## (101) tetragonal Rh$_2$Pt surface (I4/mmm), thickness t = 10.5 Å
rev-vdW-DF2 results
calculated E$_g$: 0.0 eV

## tetragonal Pt$_3$Ni$_2$Al$_3$ (P4mm)
r2SCAN meta-GGA results
calculated E$_g$: 0.0 eV

## LuScNiGa (I4/mmm)
vdW-DF results
calculated E$_g$: 0.0 eV

## Sc4HfAl2 (R-3m), (10-11) surface, 12.3 Å film
HSE06 hybrid DFT results
calculated E$_g$: 0.0 eV

## (110) cubic YbHg surface (Pm-3m), thickness t = 7.8 Å
HSE06 hybrid DFT results
calculated E$_g$: 0.0 eV

## (0001) hexagonal RuRh$_3$ surface (P6$_3$/mmc), thickness t = 6.5 Å
HISS results
calculated E$_g$: 0.0 eV

## orthorhombic GaB$_4$As$_5$ (Imm2)
LAK results
calculated E$_g$: 0.9 eV

## tetragonal Sr$_4$CaS$_5$ (I4/mmm)
HISS results
calculated E$_g$: 3.9 eV